Calculated properties

amorphous InGaZnO4 with a low mass density of 4.75 g cm⁻³, Ga atom (neighbours O at 1.81, 1.81 and 1.89 Å; nearest metal Ga at 2.94 Å; 1.81 Å from the defect) with the most spin in its sphere at an O vacancy (charge +1; the missing O was bonded to 1 In and 2 Ga; nearest metals In at 1.8 Å, Ga at 1.8 Å, Ga at 2.8 Å, Ga at 3.2 Å and Zn at 3.6 Å) by r²SCAN (remark: a learned potential made the glass; this form is never the stable one in HSE06) -> s-channel spin population in the atom's projector augmented-wave sphere 0.064 electrons, l = 1 projected spin population in the atom's PAW augmentation sphere 0.087 electrons, net spin of d character in the atom's projector augmented-wave sphere 0.011 electrons